First-principles data

Compound	System	Functional	Remark	Result
cubic gallium(III) arsenide	copper-boron pair (Cu_Ga–B_Ga), charge 0, atom: As with 1 B at 2.13 Å, 1 Cu at 2.40 Å and 2 Ga at 2.48 to 2.52 Å, 2.1 Å from the defect	r2SCAN	the ground state's spin is unsure	Bader charge of As (ground state) -0.44 e; change in the Bader charge of As (from the perfect crystal) 0.23 e
baddeleyite (zirconium oxide)	vacancy-niobium pair (V_O–Nb_Zr), charge +2, spin 1/2, on the O site with 3 Zr at a mean 2.09 Å, about C1 symmetry, nucleus: Zr with 6 O at 2.04 to 2.24 Å, 3.57 Å from the atom with the most spin	r2SCAN on HSE06 geometries	not checked against measurements	quadrupole coupling eQVzz/h of ⁹¹Zr -47.8 MHz